First-principles data

a-InGaZnO (In:Ga:Zn = 4:1:1), In atom (bonded to 6 O; 2.90 Å from the defect) at an O vacancy with one H 3.5 Å away (charge -1; as H on metal; the missing O was bonded to 2 In and 1 Ga; the metals nearest to the vacant site are In at 1.7 Å, In at 1.8 Å, In at 2.1 Å, In at 3.0 Å and In at 3.6 Å); r²SCAN (remark: not checked against measurements; a learned potential made the glass; it may ionize in a larger cell; metals trap two of the electrons, and in HSE06 such forms are almost never as stable as charge +1; without the cell's charged background, about 0.2 eV higher per unit of positive charge; with the core hole its sign may differ); initial-state In 1s core-level binding energy shift relative to the In average in the defect-free film: 0.52 eV; initial-state In 1s core-level shift (CLS) from the same atom's binding energy in the pristine structure: 0.17 eV
a-In-Zn-O (cation ratio In:Zn = 5:1), In atom (bonded to 5 O; 3.91 Å from the defect) at an O vacancy holding one H (charge -1; as H on metal; the missing O was bonded to 3 In; nearest metals In at 1.7 Å, In at 1.9 Å, In at 2.3 Å, Zn at 3.0 Å and In at 3.8 Å); r²SCAN (remark: not checked against measurements; a learned potential made the glass; it may ionize in a larger cell; metals trap two of the electrons, and in HSE06 such forms are almost never as stable as charge +1; without the cell's charged background, about 0.2 eV higher per unit of positive charge; with the core hole its sign may differ); initial-state In 1s core-level binding energy shift relative to the In average in the defect-free film: -0.06 eV; initial-state In 1s core-level shift (CLS) from the same atom's binding energy in the pristine structure: 0.04 eV